Simulation summary

- Ni at a Σ = 13 (320)[001] symmetric tilt GB in face-centred cubic Cu, solute at the Cu site with the most free volume, 1 atom per 0.69 nm²: r2SCAN meta-GGA (remark: this method missed its lab check) segregation energy from a substitutional site in bulk Cu (negative if bound) 0.20 eV